formula	system	theory	remark	onset energy of the oxygen K-edge NEXAFS spectrum at the 0.25 Mb level [eV]	center of mass of the O K-edge XAS spectrum between 528 and 548 eV [eV]	position of the 1st of 2 absorption peaks at the O K edge [eV]	O K-edge XAS peak position (peak 2 of 2) [eV]
InGaZnO4 in the amorphous state	O atom (neighbours Zn at 1.89 Å (which has 3 O), Zn at 1.98 Å (4 O), Zn at 2.00 Å (4 O), Zn at 2.00 Å (4 O)), defect-free, quenched sample 1, 1 eV broadening, energy scale calibrated to ZnO's measured peak	r2SCAN with half a core hole	such values missed their lab check; a learned potential made the glass	531.77	539.05	537.8	544.9